crystal	system	functional	remark	result
vacuum-separated Hf0.5Zr0.5O2 (111) slab containing 5 cation planes and constructed from the non-centrosymmetric orthorhombic structure (space group Pca2_1)	polar axis c, Hf and Zr in alternate planes, in-plane lattice relaxed, with areas as cut, with 1 × (OH⁻ added on the positive face and H⁺ added on the negative face) per 45 Å² cell	one-shot HSE06 on r2SCAN+rVV10 orbitals and geometries	not checked against measurements; sensitive to the arrangement of H	change in ionisation energy from the bare film (from the bulk band edge, mean of both faces) -0.76 eV
gas-phase reaction BMe2(NMe2) → BMe(NMe2) + Me	-	a collision-limit estimate on ωB97M-V//PBE0-D3(BJ)	not checked against measurements	log10 of an upper bound on the high-pressure rate constant in s⁻¹ (200 °C) -29.0; log10 of an upper bound on the high-pressure rate constant in s⁻¹ (300 °C) -20.7; log10 of an upper bound on the high-pressure rate constant in s⁻¹ (400 °C) -14.8
amorphous SiO2 with 4.1 OH per nm²	S atom (in a molecule with no bond to the surface; bonded to 3 O and C) of intact adsorbed MeSO3H, coverage 0.69 per nm²	r2SCAN+rVV10	one small patch, and a learned potential made the glass; the surface is metastable, as it has a lower form	shortest bond length S-O 1.43 Å; longest bond length S-O 1.56 Å; bond length S-C 1.76 Å; height above the adsorbate-free surface's top heavy atom -0.6 Å
clean surface of InGaZnO4 in the amorphous phase	C atom (bonded to 3 H and C; C-C 1.52 Å) of intact adsorbed SiH3(NiPr2), surface coverage 0.86 nm⁻²	r2SCAN on r2SCAN+rVV10 geometries	one small patch, and a learned potential made the glass; partly dissociated, with a bond stretched by over 18%; at best metastable, as a reacted form is lower; a bond of the surface opens	Bader charge of C (ground state) 0.01 e; Bader charge of C (with the core hole, counting its charge) -1.11 e; adsorbate's gain of Bader electrons with the core hole (which overstates the charge transfer) 0.12